Calculated properties

tetragonal Ba2Sr2InGa3Al4 (I4mm, #107), +4.5% shear deformation between [110] and [001]
functional: r2SCAN
electronic density of states near the Fermi level (within about 0.4 eV): 0.290 states/eV per atom
energy relative to the unstrained structure: 4.483 meV per atom
τ_shear: 1.155 GPa

cubic SiF4 (tetrafluorosilane) (I-43m, #217), under 6 GPa
functional: DD-r2SCANH
calculated Eg: 15.06 eV